Calculated properties

[HSE06] CeCmO4 (space group R-3m, no. 166): calculated smallest direct gap = 0.53 eV
[r²SCAN] Cs16W7O29 (space group Pm, no. 6): shear elastic modulus = 7 GPa, Young's modulus = 18 GPa